crystal	system	functional	remark	result
a-InGaZnO4 functionalized with OH at 6.9 groups/nm²	surface O atom (bonded to H and Ga, and to In of the adsorbate; 0.4 Å below the adsorbate-free surface's top heavy atom) beside intact adsorbed InCp, θ = 0.86 nm⁻²	r2SCAN+rVV10	one small patch, and a learned potential made the glass; the surface is metastable, as it has a lower form; partly dissociated, with a bond stretched by over 18%	d(O–H) 0.96 Å; d(O–Ga) 1.86 Å; O–In(ads) bond length 2.40 Å
amorphous SiO2 with 4.1 OH per nm²	O atom (in a molecule with no bond to the surface; bonded to H and S; donating an H bond to O) of intact adsorbed MeSO3H, coverage 0.69 per nm²	r2SCAN+rVV10	one small patch, and a learned potential made the glass; the surface is metastable, as it has a lower form	d(O–H) 1.00 Å; d(O–S) 1.56 Å; r(H···O) as hydrogen-bond donor 1.73 Å; height along the surface normal, measured from the adsorbate-free slab's topmost heavy atom 0.2 Å
OH/Si(111) (1 ML, atop)	surface O atom (bonded to H and Si, and to Hf of the adsorbate; 0.1 Å below the adsorbate-free surface's top heavy atom; one of 2 alike) beside the adsorbed product of the step O-H* + HfCl4 → O-HfCl3* + HCl, θ = 0.87 nm⁻²	r2SCAN+rVV10	an idealized termination; the product may have lower forms	d(O–H) 0.97 Å; d(O–Si) 1.72 Å; O–Hf(ads) bond length 2.32 Å
pristine TiN (100) facet	O atom (bonded to H and C, and to Ti of the surface; donating an H bond to O) of intact adsorbed acetylacetone (enol), θ = 0.86 nm⁻²	r2SCAN+rVV10	-	d(O–H) 0.99 Å; d(O–C) 1.49 Å; O–Ti bond length to the surface 2.16 Å; r(H···O) as hydrogen-bond donor 1.73 Å; height along the surface normal, measured from the adsorbate-free slab's topmost heavy atom 2.0 Å
bare Cu(111)	O atom (bonded to H and O) of intact adsorbed H2O2, coverage 1.14 per nm²	r2SCAN+rVV10	at best metastable, as a reacted form is lower	d(O–H) 0.98 Å; O–O bond length 1.46 Å; height along the surface normal, measured from the adsorbate-free slab's topmost heavy atom 2.9 Å
amorphous Al2O3 with 7.2 OH per nm²	surface O atom (bonded to H, and to C of the adsorbate; donating an H bond to O; 1.1 Å below the adsorbate-free surface's top heavy atom) beside reacted HCHO (turned into CH3O2 (with OH from the slab, on Al)), coverage 0.90 per nm²	r2SCAN+rVV10	one small patch, and a learned potential made the glass; the surface is metastable, as it has a lower form; other products may be lower	d(O–H) 0.97 Å; O–C(ads) bond length 1.45 Å; r(H···O) as hydrogen-bond donor 2.04 Å
a-HfO2 functionalized with OH at 6.7 groups/nm²	surface O atom (bonded to H and Hf, and to Ga of the adsorbate; donating an H bond to O; 1.3 Å below the adsorbate-free surface's top heavy atom) beside intact adsorbed GaEt3, θ = 0.84 nm⁻²	r2SCAN+rVV10	one small patch, and a learned potential made the glass	d(O–H) 0.98 Å; d(O–Hf) 2.06 Å; O–Ga(ads) bond length 2.07 Å; r(H···O) as hydrogen-bond donor 1.89 Å
hydroxylated anatase TiO2(001) surface (4.7 terminal OH/nm²)	surface O atom (bonded to H and Ti, and to Ti of the adsorbate; donating an H bond to O; 0.2 Å below the adsorbate-free surface's top heavy atom) beside the adsorbed product of the step O-Ti(NMe2)3* + H2O → O-Ti(NMe2)2(OH)* + HNMe2 (earlier: Ti(NMe2)4 binds at O-H and loses NMe2 as HNMe2), θ = 0.78 nm⁻²	r2SCAN+rVV10	the real surface's full reconstruction is left out; the product may have lower forms	d(O–H) 0.98 Å; d(O–Ti) 1.85 Å; O–Ti(ads) bond length 2.26 Å; r(H···O) as hydrogen-bond donor 2.03 Å